Simulation summary

Fe₂Ge₃O₈ (C2/m, monoclinic), (100)-oriented surface by the study of adsorption in HSE06 (starting from r2SCAN's structures) => energy of adsorption of H₂O from the Heyd–Scuseria–Ernzerhof (HSE06) functional -0.68 eV, energy of adsorption of NH₃ from the Heyd–Scuseria–Ernzerhof (HSE06) functional -0.90 eV, adsorption energy of H₂O relative to that of NH₃ at the HSE06 level 0.22 eV